Simulation summary

At the DD-PBE0 level, interstitial H in amorphous In-Sn-Zn oxide (In:Sn:Zn = 1:1:1) (remark: a learned potential made the glass; not checked against measurements) shows a standard deviation over sites of the transition level (+1/-1, counting only the hydride at -1) of 0.25 eV.